Calculations on AsBeK in No. 194 with DFT (PBE) yield an E_f of -0.40 eV/atom.
With r2SCAN meta-GGA, we obtain for As2CsPd2 in No. 139 a bulk modulus K of 31 GPa.
Calculations on CsTlPb2F6 in R3 with r2SCAN+rVV10 yield a mass density of 7.06 g/cm³, an E_compound − E_competing phases of 28 meV per atom and a cohesive energy of 3.97 eV/atom.
Calculations on AlO3Y perovskite with the RPA on formation and cohesion (on PBEsol's orbitals) yield an ACFDT-RPA formation energy of -3.65 eV/atom and a RPA cohesive energy of 6.54 eV/atom. As measured, it has a formation enthalpy of -1813.4 kJ/mol (perovskite, 298 K).
Calculations on DyLiSe2 in No. 166 with r2SCAN+rVV10 yield a mass density of 5.97 g/cm³ and an E_compound − E_competing phases of -64 meV per atom.
With r2SCAN meta-GGA, we obtain for AlOsTa2 in No. 216 (non-spin-polarized) an E_f of -0.15 eV/atom.
Calculations on LiBiF6 in P42/m with r2SCAN meta-GGA yield a bulk modulus K of 8 GPa.
Calculations on Co2Na2O5Zn in No. 11 with r2SCAN meta-GGA yield a mass density of 5.47 g/cm³, an E_compound − E_competing phases of 32 meV per atom and a cohesive energy of 4.29 eV/atom.
Calculations on Ba(OH)2·H2O in No. 26 with r2SCAN meta-GGA yield a bulk modulus K of 41 GPa.
With r2SCAN+U fit to orders, Monte Carlo, we obtain for MnPdF5 in C2/c a Néel point from a spin-model fit to magnetic orders of 147 K.
Calculations on CaCsSbSe4 in No. 4 with r2SCAN meta-GGA yield an E_f of -1.12 eV/atom.
With r2SCAN+U, we obtain for Li2CoCrO4 in R-3m an E_f of -2.02 eV/atom.